{"formula": "Pd12SnSb3", "sg": "P4/mmm", "xc": "r2SCAN meta-GGA", "interband ε2 (3 eV)": 12, "interband ε2 (5 eV)": 6.9}
{"formula": "ScMgPd2", "sg": "Fm-3m", "xc": "r2SCAN meta-GGA", "interband ε2 (3 eV)": 6.9, "interband ε2 (5 eV)": 9.2}
{"formula": "MgCu8Ga3", "sg": "P3m1", "xc": "r2SCAN meta-GGA", "interband ε2 (0.5 eV)": 154, "interband ε2 (0.75 eV)": 87, "interband ε2 (1 eV)": 44, "interband ε2 (1.25 eV)": 39, "interband ε2 (1.5 eV)": 38, "interband ε2 (2 eV)": 21}
{"formula": "FeNi9Ga2", "sg": "P4/mmm", "xc": "r2SCAN meta-GGA", "interband ε2 (3 eV)": 11, "interband ε2 (5 eV)": 6.1}
{"formula": "La4PdN", "sg": "C2/c", "xc": "r2SCAN meta-GGA", "interband ε2 (3 eV)": 6.6, "interband ε2 (5 eV)": 6.5}
{"formula": "Hf3CuZn2", "sg": "P4/mmm", "xc": "r2SCAN meta-GGA", "interband ε2 (0.5 eV)": 39, "interband ε2 (0.75 eV)": 33, "interband ε2 (1 eV)": 30, "interband ε2 (1.25 eV)": 26, "interband ε2 (1.5 eV)": 23, "interband ε2 (2 eV)": 24}
{"formula": "TbIrGe", "sg": "Pnma", "xc": "r2SCAN meta-GGA", "interband ε2 (3 eV)": 14, "interband ε2 (5 eV)": 9.1}
{"formula": "Sr3Pd2Au3", "sg": "Cmcm", "xc": "r2SCAN meta-GGA", "interband ε2 (0.5 eV)": 54, "interband ε2 (0.75 eV)": 38, "interband ε2 (1 eV)": 22, "interband ε2 (1.25 eV)": 13, "interband ε2 (1.5 eV)": 13, "interband ε2 (2 eV)": 10}
{"formula": "BaSc4S6", "sg": "Cmcm", "xc": "r2SCAN meta-GGA", "interband ε2 (3 eV)": 4.2, "interband ε2 (5 eV)": 6.3}
{"formula": "Pd5Zn2Sb", "sg": "Fmm2", "xc": "r2SCAN meta-GGA", "interband ε2 (3 eV)": 10, "interband ε2 (5 eV)": 6.3}
{"formula": "In5Sn4Bi2", "sg": "C2/m", "xc": "r2SCAN meta-GGA", "interband ε2 (0.5 eV)": 250, "interband ε2 (0.75 eV)": 129, "interband ε2 (1 eV)": 78, "interband ε2 (1.25 eV)": 58, "interband ε2 (1.5 eV)": 36, "interband ε2 (2 eV)": 18}
{"formula": "IrGa", "sg": "C2/m", "xc": "r2SCAN meta-GGA", "interband ε2 (0.5 eV)": 32, "interband ε2 (0.75 eV)": 29, "interband ε2 (1 eV)": 21, "interband ε2 (1.25 eV)": 20, "interband ε2 (1.5 eV)": 24, "interband ε2 (2 eV)": 22}
{"formula": "HfVSi", "sg": "P4/nmm", "xc": "r2SCAN meta-GGA", "interband ε2 (3 eV)": 17, "interband ε2 (5 eV)": 7.9}
{"formula": "SrAg2InGa", "sg": "Imm2", "xc": "r2SCAN meta-GGA", "interband ε2 (3 eV)": 7.0, "interband ε2 (5 eV)": 4.5}
{"formula": "Y2Ni3Si5", "sg": "Ibam", "xc": "r2SCAN meta-GGA", "interband ε2 (3 eV)": 15, "interband ε2 (5 eV)": 11}
{"formula": "ZrSe", "sg": "Pnma", "xc": "r2SCAN meta-GGA", "interband ε2 (3 eV)": 11, "interband ε2 (5 eV)": 7.4}